DFT results

PET-OMat-S (machine-learned potential) gives AgCuAs2S2 (space group Pmn21, #31) a formation energy of -0.12 eV/atom.

PET-MAD-S 1.6 (machine-learned potential) gives Hg3ZnSe2S2 (space group Pm) a formation energy of -0.40 eV/atom.